DFT results

When Be4Mg3Se2Te5 (R3m) is calculated with HSE, the ΔE_f is -0.74 eV/atom.
We ran GGA-PBEsol on Hf₂ZrC₃ (I4/mmm) and found that its room-temperature resistivity is 15.6 μΩ cm.